Simulation summary

crystal & case & method & remark & result \\
\hline
amorphous GeSe2 & one NH3 molecule, at one cell's bottleneck, centred 2.56 Å from the nearest atom of the undisturbed glass, closest contact H to Se 2.45 Å & transition-state theory on r²SCAN+rVV10 & not checked against measurements; a learned potential made the glass; may hold only below about 10^2 Pa; a lower path may be missing; uncertain by an order of magnitude or more; a real film may be far more permeable & log10 of that cell's dilute-gas permeability in mol/(m s Pa) at 25 °C -19.4 \\
amorphous SiO$_2$ network averaging 1/6 OH group per Si atom (model stoichiometry Si$_{36}$O$_{75}$H$_6$) & one CO2 molecule, at one cell's bottleneck, in a ring of 11 Si and 11 O atoms, centred 1.91 Å from the nearest atom of the undisturbed glass, closest contact O to H 2.18 Å & transition-state theory on r²SCAN+rVV10 & not checked against measurements; the glass is a bond-switching model; may hold only below about 10^4 Pa; uncertain by an order of magnitude or more; a real film may be far more permeable & log10 of that cell's dilute-gas permeability in mol/(m s Pa) at 25 °C -31.9 \\
vitreous MgSiO$_3$ & one Ne atom, at one cell's bottleneck, in a ring of 3 Mg, 3 Si and 6 O atoms, centred 1.63 Å from the nearest atom of the undisturbed glass, closest contact Ne to O 2.33 Å & transition-state theory on r²SCAN+rVV10 & not checked against measurements; a learned potential made the glass; bonds of the glass change; uncertain by an order of magnitude or more; a real film may be far more permeable & log10 of that cell's dilute-gas permeability in mol/(m s Pa) at 25 °C -41.6; log10 of that cell's dilute-gas permeability in mol/(m s Pa) at 200 °C -31.3; log10 of that cell's dilute-gas permeability in mol/(m s Pa) at 400 °C -26.1; log10 of that cell's dilute-gas permeability in mol/(m s Pa) at 900 °C -20.8 \\
vitreous Sc$_2$O$_3$ & one triplet O2 molecule, at the migration bottleneck of one glass model, centred 1.96 Å from the nearest atom before gas insertion, tightest contact 2.02 Å from guest O to host O & transition-state theory on r²SCAN+rVV10 & not checked against measurements; a learned potential made the glass; bonds of the glass change; the search can miss sites where the gas takes an electron or reacts; for the intact gas, which may also react with the glass; the gas is partly an ion, which semilocal DFT favours; some of the gas's spin passes to the glass; a lower path may be missing; uncertain by an order of magnitude or more; a real film may be far more permeable & log10 of that cell's dilute-gas permeability in mol/(m s Pa) at 25 °C -86.9; log10 of that cell's dilute-gas permeability in mol/(m s Pa) at 200 °C -60.8; log10 of that cell's dilute-gas permeability in mol/(m s Pa) at 400 °C -47.6 \\
vitreous Ta$_3$N$_5$ & one H2 molecule & transition-state theory on PBE0-D3(BJ) on r²SCAN+rVV10 geometries & not checked against measurements; a learned potential made the glass; for the intact gas, which may also react with the glass; may be too low, as a cell with no path isn't counted; uncertain by an order of magnitude or more; a real film may be far more permeable & log10 of the permeation coefficient in mol/(m·s·Pa) (low-pressure limit, 25 °C, median of 2 cells) -41.8; log10 of the permeation coefficient in mol/(m·s·Pa) (low-pressure limit, 200 °C, median of 2 cells) -31.4; log10 of the permeation coefficient in mol/(m·s·Pa) (low-pressure limit, 400 °C, median of 2 cells) -26.2 \\
amorphous SiOₓ with x = 1.75 (modelled as Si40O70) & one triplet O2 molecule & transition-state theory on r²SCAN+rVV10 & not checked against measurements; the glass is a bond-switching model; the search can miss sites where the gas takes an electron or reacts; uncertain by an order of magnitude or more; a real film may be far more permeable & log10 of the permeation coefficient in mol/(m·s·Pa) (low-pressure limit, 200 °C, median of 5 cells) -23.1; log10 of the permeation coefficient in mol/(m·s·Pa) (low-pressure limit, 400 °C, median of 5 cells) -20.7; log10 of the permeation coefficient in mol/(m·s·Pa) (low-pressure limit, 900 °C, median of 5 cells) -18.1 \\
vitreous Al$_2$SiO$_5$ & one Kr atom, at one cell's bottleneck, in a ring of 5 Al, 1 Si and 6 O atoms, centred 1.09 Å from the nearest atom of the undisturbed glass, closest contact Kr to Al 2.42 Å & transition-state theory on r²SCAN+rVV10 & not checked against measurements; a learned potential made the glass; bonds of the glass change; uncertain by an order of magnitude or more; a real film may be far more permeable & log10 of that cell's dilute-gas permeability in mol/(m s Pa) at 25 °C -104.8; log10 of that cell's dilute-gas permeability in mol/(m s Pa) at 200 °C -71.5; log10 of that cell's dilute-gas permeability in mol/(m s Pa) at 400 °C -54.6; log10 of that cell's dilute-gas permeability in mol/(m s Pa) at 900 °C -37.5 \\
amorphous HfAl2O5 & one Ne atom, at one cell's bottleneck, in a ring of 4 Al, 1 Hf and 5 O atoms, centred 1.87 Å from the nearest atom of the undisturbed glass, closest contact Ne to O 2.19 Å & transition-state theory on r²SCAN+rVV10 & not checked against measurements; a learned potential made the glass; the top is approximate, as no saddle converged; uncertain by an order of magnitude or more; a real film may be far more permeable & log10 of that cell's dilute-gas permeability in mol/(m s Pa) at 25 °C -45.0; log10 of that cell's dilute-gas permeability in mol/(m s Pa) at 200 °C -33.6; log10 of that cell's dilute-gas permeability in mol/(m s Pa) at 400 °C -27.8 \\
vitreous Y$_2$Si$_2$O$_7$ & one triplet O2 molecule & transition-state theory on rev-vdW-DF2 on r²SCAN+rVV10 geometries & not checked against measurements; a learned potential made the glass; the search can miss sites where the gas takes an electron or reacts; uncertain by an order of magnitude or more; a real film may be far more permeable; in some cells a lower path may be missing, or what the saddle joins is unconfirmed, or the barrier is only a lower bound for its path, or the gas is partly an ion, which semilocal DFT favours, or some of the gas's spin passes to the glass, or one of the path's saddles is unconfirmed, so the barrier may be too low, or the top is approximate, as no saddle converged & log10 of the permeation coefficient in mol/(m·s·Pa) (low-pressure limit, 25 °C, median of 5 cells) -61.8; log10 of the permeation coefficient in mol/(m·s·Pa) (low-pressure limit, 200 °C, median of 5 cells) -44.7; log10 of the permeation coefficient in mol/(m·s·Pa) (low-pressure limit, 400 °C, median of 5 cells) -36.0; log10 of the permeation coefficient in mol/(m·s·Pa) (low-pressure limit, 900 °C, median of 5 cells) -27.1 \\